First-principles data

pyrrole adsorbed on amorphous SiO2 with 4.1 OH per nm² (coverage 0.69 per nm², intact) was studied in r2SCAN+rVV10 (remark: one small patch, and a learned potential made the glass; the surface is metastable, as it has a lower form), where its energy cost of deforming the surface to its adsorbed geometry equals 0.12 eV, its adsorbate deformation energy equals 0.01 eV, its adsorbate-surface interaction energy E_int at the adsorbed geometry equals -0.90 eV and its nonlocal vdW term of the adsorption energy equals -0.25 eV. SiMe3F adsorbed on bare α-Al2O3(0001) (not dissociated, surface concentration 0.73E14 cm-2) was studied in r2SCAN+rVV10 (remark: at best metastable, as a reacted form is lower in r2SCAN+rVV10), where its energy cost of deforming the surface to its adsorbed geometry equals 0.26 eV, its adsorbate deformation energy equals 0.15 eV, its adsorbate-surface interaction energy E_int at the adsorbed geometry equals -1.80 eV and its nonlocal vdW term of the adsorption energy equals -0.32 eV. Within r2SCAN+rVV10, SiMe3F adsorbed on Ru(0001), with a full layer of H in fcc hollows (not dissociated, surface concentration 0.99E14 cm-2) is found to have an energy cost of deforming the surface to its adsorbed geometry of 0.00 eV, an adsorbate deformation energy of 0.01 eV, an adsorbate-surface interaction energy E_int at the adsorbed geometry of -0.41 eV and a nonlocal vdW term of the adsorption energy of -0.32 eV. Within r2SCAN+rVV10, GaEt3 adsorbed on hydroxylated wurtzite ZnO(10-10), with 3.0 terminal OH, 3.0 bridging OH and 3.0 H2O per nm² (not dissociated, surface concentration 0.75E14 cm-2) is found to have an energy cost of deforming the surface to its adsorbed geometry of 0.44 eV, an adsorbate deformation energy of 0.35 eV, an adsorbate-surface interaction energy E_int at the adsorbed geometry of -2.04 eV and a nonlocal vdW term of the adsorption energy of -0.56 eV. NH2 adsorbed on amorphous Si3N4 with 4.3 NH2 and 4.3 NH per nm² (not dissociated, surface concentration 0.86E14 cm-2) was studied in r2SCAN+rVV10 (remark: one small patch, and a learned potential made the glass; the surface is metastable, as it has a lower form; a bond of the surface opens), where its energy cost of deforming the surface to its adsorbed geometry equals 3.67 eV, its adsorbate deformation energy equals 0.01 eV, its adsorbate-surface interaction energy E_int at the adsorbed geometry equals -5.48 eV, its nonlocal vdW term of the adsorption energy equals -0.15 eV, its ΔZPVE upon adsorption equals 0.21 eV and its largest harmonic wavenumber of the adsorbed species equals 3532 1/cm. Within r2SCAN+rVV10, H2S adsorbed on bare CoSi2(111), ending in a Si-Co-Si trilayer (coverage 0.91 per nm², intact) (remark: at best metastable, as a reacted form is lower in r2SCAN+rVV10) is found to have an energy cost of deforming the surface to its adsorbed geometry of 0.34 eV, an adsorbate deformation energy of 0.01 eV, an adsorbate-surface interaction energy E_int at the adsorbed geometry of -1.18 eV, a nonlocal vdW term of the adsorption energy of -0.20 eV, a ΔZPVE upon adsorption of 0.10 eV and a largest harmonic wavenumber of the adsorbed species of 2503 1/cm. Within r2SCAN+rVV10, EtOH adsorbed on bare TiN(111), ending in Ti (not dissociated, surface concentration 1.08E14 cm-2) (remark: the slab's magnetism is unchecked; the slab's magnetism is probably much exaggerated; at best metastable, as a reacted form is lower in r2SCAN+rVV10) is found to have an energy cost of deforming the surface to its adsorbed geometry of 0.04 eV, an adsorbate deformation energy of 0.09 eV, an adsorbate-surface interaction energy E_int at the adsorbed geometry of -1.30 eV and a nonlocal vdW term of the adsorption energy of -0.29 eV. Within r2SCAN+rVV10, NH3 adsorbed on Si(111), with one F on each top Si atom (coverage 0.87 per nm², intact) (remark: an idealized termination) is found to have an energy cost of deforming the surface to its adsorbed geometry of 0.18 eV, an adsorbate deformation energy of 0.00 eV, an adsorbate-surface interaction energy E_int at the adsorbed geometry of -0.60 eV, a nonlocal vdW term of the adsorption energy of -0.13 eV, a ΔZPVE upon adsorption of 0.10 eV and a largest harmonic wavenumber of the adsorbed species of 3593 1/cm. Within r2SCAN+rVV10, MgCp2 adsorbed on hydroxylated bixbyite Y2O3(111), with 3.1 bridging OH per nm² (coverage 0.52 per nm², intact) (remark: partly dissociated, with a bond stretched by over 18%) is found to have an energy cost of deforming the surface to its adsorbed geometry of 0.68 eV, an adsorbate deformation energy of 1.93 eV, an adsorbate-surface interaction energy E_int at the adsorbed geometry of -4.45 eV and a nonlocal vdW term of the adsorption energy of -0.61 eV. Within r2SCAN+rVV10, Zr(NMe2)4 adsorbed on bare rutile TiO2(110) (not dissociated, surface concentration 0.87E14 cm-2) (remark: partly dissociated, with a bond stretched by over 18%; the gap nearly closes, so it's sensitive to the cell and method; at best metastable, as a reacted form is lower in r2SCAN+rVV10) is found to have an energy cost of deforming the surface to its adsorbed geometry of 3.01 eV, an adsorbate deformation energy of 3.83 eV, an adsorbate-surface interaction energy E_int at the adsorbed geometry of -9.65 eV and a nonlocal vdW term of the adsorption energy of -1.23 eV. Within r2SCAN+rVV10, HCOOH adsorbed on bare cubic TaN(100), distorted (coverage 0.65 per nm², intact) (remark: the thin slab distorts; the surface is metastable, as it has a lower form; at best metastable, as a reacted form is lower in r2SCAN+rVV10) is found to have an energy cost of deforming the surface to its adsorbed geometry of 0.62 eV, an adsorbate deformation energy of 2.65 eV, an adsorbate-surface interaction energy E_int at the adsorbed geometry of -5.14 eV, a nonlocal vdW term of the adsorption energy of -0.28 eV, a ΔZPVE upon adsorption of 0.06 eV and a largest harmonic wavenumber of the adsorbed species of 3713 1/cm. Within r2SCAN+rVV10, 2,4-pentanedione (enol tautomer) on bare Rh(111) (not dissociated, surface concentration 1.01E14 cm-2) is found to have an energy cost of deforming the surface to its adsorbed geometry of 0.30 eV, an adsorbate deformation energy of 1.74 eV, an adsorbate-surface interaction energy E_int at the adsorbed geometry of -4.05 eV and a nonlocal vdW term of the adsorption energy of -0.77 eV. OCH3 adsorbed on the clean Cu(111) surface (not dissociated, surface concentration 1.14E14 cm-2) was studied in r2SCAN+rVV10, where its energy cost of deforming the surface to its adsorbed geometry equals 0.12 eV, its adsorbate deformation energy equals 0.10 eV, its adsorbate-surface interaction energy E_int at the adsorbed geometry equals -2.93 eV, its nonlocal vdW term of the adsorption energy equals -0.21 eV, its ΔZPVE upon adsorption equals 0.14 eV and its largest harmonic wavenumber of the adsorbed species equals 3075 1/cm. Within r2SCAN+rVV10, NH3 adsorbed on bare Ta(110) (coverage 0.81 per nm², intact) is found to have an energy cost of deforming the surface to its adsorbed geometry of 0.26 eV, an adsorbate deformation energy of 0.01 eV, an adsorbate-surface interaction energy E_int at the adsorbed geometry of -1.52 eV, a nonlocal vdW term of the adsorption energy of -0.15 eV, a ΔZPVE upon adsorption of 0.10 eV and a largest harmonic wavenumber of the adsorbed species of 3533 1/cm. Within r2SCAN+rVV10, Ti(NMe2)4 adsorbed on a free monolayer of MoS2, with one top S in 16 missing (not dissociated, surface concentration 0.72E14 cm-2) (remark: the gap nearly closes, so it's sensitive to the cell and method) is found to have an energy cost of deforming the surface to its adsorbed geometry of 0.00 eV, an adsorbate deformation energy of 0.06 eV, an adsorbate-surface interaction energy E_int at the adsorbed geometry of -0.83 eV and a nonlocal vdW term of the adsorption energy of -0.64 eV. SiH3(NMe2) adsorbed on hydroxylated monoclinic HfO2(-111), with 2.3 terminal OH, 2.3 bridging OH and 2.3 H2O per nm² (not dissociated, surface concentration 0.76E14 cm-2) was studied in r2SCAN+rVV10, where its energy cost of deforming the surface to its adsorbed geometry equals 2.40 eV, its adsorbate deformation energy equals 2.79 eV, its adsorbate-surface interaction energy E_int at the adsorbed geometry equals -6.20 eV and its nonlocal vdW term of the adsorption energy equals -0.56 eV.